Simulation summary

Compound; Symmetry; Case; Method; Remark; Result
BN; F-43m; Si on B's site next to a vacancy of N, charge -1, spin 1/2, about C1 symmetry, nucleus: B with 3 N at 1.54 to 1.62 Å and 1 Si at 2.00 Å, 2.72 Å from the atom with the most spin; HSE06; in a test radical the isotropic part was over 25% off the all-electron value; "¹¹B isotropic HFCC 30.9 MHz; axial part b of the boron-11 hyperfine tensor (where A∥ = a + 2b) 4.93 MHz"
wurtzite gallium nitride; No. 186; Mn atom occupying a Ga lattice site complexed with a Ca atom occupying a Ga lattice site, charge +1, spin 1, about Cs symmetry, nucleus: Ga with 4 N at 1.91 to 2.02 Å, 3.25 Å from the atom with the most spin, mean of 2 alike; HSE06; -; "CQ(⁶⁹Ga) 31.8 MHz; quadrupole asymmetry parameter 0.36; N↑ − N↓ in the atom's Voronoi cell 0.009 electrons; atomic s spin population ρs (PAW sphere) 0.003 electrons; p-orbital spin population in the atom's PAW sphere 0.006 electrons"
the gas-phase dissociative electron attachment e⁻ + Se(NH2)(NEt2) → Se(NEt2)⁻ + NH2; -; -; r²SCAN-D4//ωB97X-D3(BJ); not checked against measurements; thermodynamic threshold energy at 0 K 0.58 eV
the aqueous cleavage of the Si-Si bond of Si(OH)3-SiH2CH3 (a cluster model of carbon-doped silicon) by F⁻; -; 3 further explicit waters, etchant at 1 mol/L, associative path; r²SCAN-D4/SMD//B3LYP-D4; "this method missed its lab check; the change with temperature is unreliable"; log10 of the per-bond transition state theory rate in s⁻¹ at 80 °C in 1 M etchant 0.4
monoclinic ZrO2; P21/c; Si on Zr's site next to Ta on Zr's site, in its lowest form at each charge; r2SCAN; not checked against measurements; "relaxation volume of the defect with charge +1, electron chemical potential at the VBM -5.2 Å3; relaxation volume in charge state +1 with the Fermi level at the conduction band minimum -5.1 Å3; biaxial strain coefficient of the formation energy ((001) plane, tensile strain positive) in charge state +1, Fermi energy at the valence-band maximum 159 meV/%; formation energy strain slope, uniaxial tension ∥ [100], q = +1, EF − E_VBM = 0 21 meV/%"
H-adsorbed ZrN(100) (θ = 2.4 H/nm², initially adsorbate-free surface); -; reaction H(g) → H(surface), 0.84 nm^2 surface supercell; RPBE//r²SCAN+rVV10; not checked against measurements; mean differential reaction energy over the range from zero to this coverage -2.26 eV
bare monoclinic HfO2(001); -; "surface Hf atom (bonded to 5 O, and to Cl of the adsorbate; 0.9 Å below the adsorbate-free surface's top heavy atom; one of 2 alike) beside intact adsorbed SiCl4, coverage 0.95 per nm²"; r²SCAN ΔSCF on r²SCAN+rVV10 geometries; "its lab check passed, but had no case like this; the surface is metastable, as it has a lower form; its calibration, in a metal, may not carry over; at best metastable, as a reacted form is lower; less sure for a transition metal in a compound"; Hf 4f7/2 binding energy (referenced to the vacuum level of the adsorbate-free surface, calibrated to one measured line) 22.24 eV
amorphous In-Ga-Zn oxide (In:Ga:Zn = 3:2:1); -; "O atom (bonded to 2 In, 1 Ga and 1 Zn; 2.76 Å from the defect) at an O vacancy holding one H (charge -1; as H on metal; the missing O was bonded to 1 In, 1 Ga and 1 Zn; nearest metals In at 1.9 Å, Ga at 2.0 Å, Zn at 2.4 Å, In at 2.5 Å and Ga at 3.0 Å)"; r2SCAN; "not checked against measurements; a learned potential made the glass; it may ionize in a larger cell; metals trap two of the electrons, and in HSE06 such forms are almost never as stable as charge +1; includes a lasting rearrangement of the glass; without the cell's charged background, about 0.2 eV higher per unit of positive charge; with the core hole its sign may differ"; "initial-state oxygen 1s core-electron binding energy minus its mean value in the film without defects 0.31 eV; defect-induced initial-state shift in the O 1s binding energy of the same atom 0.29 eV"